First-principles data

magnesium cadmium sulfide Mg$_{3}$CdS$_{4}$ [P-43m] by DFT-r2SCAN → electrons per atom (filled shells, Cd 4d) 10, band centre from the valence band top (filled shells, Cd 4d) -6.95 eV, electrons per atom (filled shells, S 3p) 5.4, band centre from the valence band top (filled shells, S 3p) -1.43 eV
barium indium gallium oxide Ba$_{2}$InGaO$_{5}$ [Imma] by DFT-r2SCAN → gap slope with pressure 34.5 meV/GPa, calculated gap slope with log volume -3.79 eV, calculated least direct gap slope with log volume -3.79 eV, hydrostatic bulk modulus 110 GPa
Y$_{2}$ScPtAu$_{2}$In$_{3}$ [Amm2] by DFT-r2SCAN → colour CIELAB (L*) 77, colour CIELAB (a*) -2, colour CIELAB (b*) 5, colour CIELAB (C*) 6
ScNi2Ga [P63/mmc] by DFT-r2SCAN → formation energy -0.57 eV per atom
Rb$_{2}$IrBr$_{2}$Cl$_{4}$ [I4/mmm] by r2SCAN+rVV10 → electrons per atom (filled shells, Rb 4p) 6.0, band centre from the Fermi level (filled shells, Rb 4p) -9.47 eV, electrons per atom (filled shells, Ir 5d) 7.2, band centre from the Fermi level (filled shells, Ir 5d) -2.92 eV, electrons per atom (filled shells, Br 4p) 5.3, band centre from the Fermi level (filled shells, Br 4p) -2.13 eV
barium europium vanadium oxide BaEu$_{2}$V$_{2}$O$_{8}$ [R-3m] by r2SCAN shifted to the HSE06 gap → refractive index at long wavelengths 2.35, electronic permittivity 5.53, refractive index at 589 nm 3.40, birefringence at long wavelengths 0.194, birefringence at 589 nm 0.037, onset of direct absorption at 1 per μm 1.88 eV
lithium magnesium manganese fluoride Li$_{2}$MgMnF$_{6}$ [R3] by r2SCAN+U → nearest neighbours (Li–F) 1.91 Å, nearest neighbours (Mg–F) 1.97 Å, nearest neighbours (Mn–F) 2.08 Å
kappa-phase Hf$_{9}$Mo$_{4}$Ge by DFT-r2SCAN → nearest neighbours (Hf–Ge) 2.72 Å, nearest neighbours (Mo–Mo) 2.72 Å, nearest neighbours (Hf–Mo) 2.86 Å
Sc-Ti-Ni compound Sc$_{6}$Ti$_{7}$Ni$_{16}$ [Fm-3m] by DFT-r2SCAN → nearest neighbours (Ti–Ni) 2.41 Å, nearest neighbours (Sc–Ni) 2.89 Å
yttrium indium bromide YInBr$_{6}$ [C2] by r2SCAN+rVV10 → hole density of states mass 2.8 m_e, effective density of valence states at 300 K 1.2e+20 per cm³, distance to the next valence band 0.08 eV
Sr3FeSbO7 [I4mm] by r2SCAN+U → electron density of states mass 0.66 m_e, effective density of conduction states at 300 K 1.3e+19 per cm³, distance to the next conduction band of its spin 1.01 eV, hole mass 0.92 m_e, hole density of states mass 2.9 m_e, effective density of valence states at 300 K 1.3e+20 per cm³
barium antimonide BaSb$_{3}$ [C2/m] by r2SCAN+rVV10 → states at the Fermi level 0.12 per eV per atom
Ti$_{4}$RhC$_{2}$Se [P-6m2] by DFT-r2SCAN → states at the Fermi level per eV per atom of its element (Ti 3d) 0.40, states at the Fermi level per eV per atom of its element (Rh 4d) 0.40, states at the Fermi level per eV per atom of its element (C 2p) 0.036, states at the Fermi level per eV per atom of its element (Se 4p) 0.029
Ba$_{3}$Tb$_{2}$O$_{5}$Cl$_{2}$ [I4/mmm] by DFT-r2SCAN → electron density of states mass 0.72 m_e, effective density of conduction states at 300 K 1.5e+19 per cm³, distance to the next conduction band 0.30 eV, hole mass 1.3 m_e, hole density of states mass 3.8 m_e, effective density of valence states at 300 K 1.9e+20 per cm³
Mo-Rh-Pt compound Mo$_{2}$Rh$_{5}$Pt [Amm2] by DFT-r2SCAN → bulk modulus 295 GPa
lanthanum platinum aluminum germanide La$_{2}$Pt$_{4}$Al$_{3}$Ge [P-4m2] by DFT-r2SCAN → bulk modulus 128 GPa
Th-Ni-In compound ThNiIn [P-62m] by DFT-r2SCAN → mean Bader charge (Th) 1.46 e, mean Bader charge (Ni) -1.07 e, mean Bader charge (In) -0.39 e
Pd$_{2}$AsSe$_{3}$ [C2/m] by DFT-r2SCAN → permittivity at 633 nm (ε1) -10, permittivity at 633 nm (ε2) 28
Tl2TiF6 [P-3m1] by DFT-r2SCAN → gap slope with pressure -169 meV/GPa, calculated gap slope with log volume 5.77 eV, calculated least direct gap slope with log volume 5.38 eV, hydrostatic bulk modulus 34.1 GPa
lanthanum plutonium tantalum nitride La$_{2}$PuTaN$_{5}$ [Cmc2$_{1}$] by DFT-r2SCAN → magnetisation 0.34 T
palladium plutonium chloride PdPuCl$_{6}$ [C2/m] by r2SCAN+rVV10 → formation energy -1.56 eV per atom
BaY$_{6}$Si$_{3}$B$_{6}$O$_{24}$F$_{2}$ [P3m1] by DFT-r2SCAN → mean Bader charge (Ba) 1.66 e, mean Bader charge (Y) 2.32 e, mean Bader charge (Si) 3.32 e, mean Bader charge (B) 2.43 e, mean Bader charge (O) -1.60 e, mean Bader charge (F) -0.83 e
calcium lanthanum antimonide CaLa$_{2}$Sb$_{2}$ [P4/mbm] by r2SCAN+rVV10 → shear modulus 35.5 GPa, Young's modulus 87.4 GPa, Poisson ratio 0.23, density 5.79 g/cm³, hydrostatic bulk modulus 54.0 GPa, universal anisotropy index 0.06
W-Mn-Ir compound WMn$_{4}$Ir [F-43m] by DFT-r2SCAN → volume 12.7 Å³ per atom
C$_{26}$H$_{26}$Cu$_{2}$N$_{8}$O$_{8}$ [P-1] by r2SCAN+rVV10 → electrons per atom (filled shells, Cu 3d) 9.3, band centre from the valence band top (filled shells, Cu 3d) -2.26 eV, electrons per atom (filled shells, C 2p) 2.6, band centre from the valence band top (filled shells, C 2p) -5.60 eV, electrons per atom (filled shells, O 2p) 4.7, band centre from the valence band top (filled shells, O 2p) -3.70 eV
silver tin niobium sulfide AgSnNb$_{2}$S$_{4}$ [P-3m1] by DFT-r2SCAN → states at the Fermi level per eV per atom of its element (Ag 4d) 0.005, states at the Fermi level per eV per atom of its element (Sn 5s) 0.090, states at the Fermi level per eV per atom of its element (Sn 5p) 0.27, states at the Fermi level per eV per atom of its element (Nb 4d) 0.52, states at the Fermi level per eV per atom of its element (S 3p) 0.068
Ba4Ag4Si2Te9 [Pbam] by r2SCAN+rVV10 → band centre from the valence band top (filled shells, Te 5s) -11.11 eV, electrons per atom (filled shells, Te 5p) 4.9, band centre from the valence band top (filled shells, Te 5p) -2.53 eV
K3Er2SbTe6 [C2/m] by r2SCAN+rVV10 → formation energy -1.29 eV per atom
Mn-Pd-Cu compound MnPdCu$_{4}$ [C2/m] by DFT-r2SCAN → formation energy -0.10 eV per atom
rhombohedral Li3CeSe3 [#148] by DFT-r2SCAN → field gradient Vzz (Li) -0.03 ×10²¹ V/m², field gradient's asymmetry (Li) 0.24, quadrupole coupling size (Li) 0.029 MHz, highest NQR line (Li) 0.014 MHz, field gradient Vzz (Se) 2.93 ×10²¹ V/m², field gradient's asymmetry (Se) 0.27
Y-Sc-Zr compound YSc$_{2}$Zr$_{2}$ [P4/mbm] by DFT-r2SCAN → mean Bader charge (Y) 1.18 e, mean Bader charge (Sc) 0.94 e, mean Bader charge (Zr) -1.53 e
Ru2Ir [Cm] by DFT-r2SCAN → wavelength (dip in reflectance) 670 nm, reflectance (dip in reflectance) 65 %